DFT results

Q: What does transition-state theory on optB88-vdW//r2SCAN+rVV10 give for (1-ethyl-1,4-cyclohexadiene)(ethylbenzene)ruthenium adsorbed on α-cristobalite SiO2(101) surface with a single-silanol density of 4.9 nm⁻² (supercell area of 1.63 nm²) (remark: not checked against measurements)?
A: The Ea(molecular desorption, 250 °C) in the Arrhenius rate law is 1.02 eV, the common logarithm of k_des in s⁻¹ for the molecularly adsorbed species leaving intact at 150 °C is 6.4, the common logarithm of k_des in s⁻¹ for the molecularly adsorbed species leaving intact at 250 °C is 8.8, the common logarithm of k_des in s⁻¹ for the molecularly adsorbed species leaving intact at 350 °C is 10.3 and the common logarithm of k_des in s⁻¹ for the molecularly adsorbed species leaving intact at 450 °C is 11.4.